Q: What does r²SCAN give for CsRbOsO2F4 (space group Cm) (+1.5% biaxial strain in the (001) plane) (remark: doubtful: two programs disagree under PBEsol)?
A: The shortest distance from Cs to its first shell of neighbours is 3.058 Å.

Q: What does r²SCAN give for CsRbK2I4 (space group P2/m)?
A: The shortest distance from Cs to its first shell of neighbours is 3.801 Å and the longest distance from Cs to its first shell of neighbours is 3.806 Å.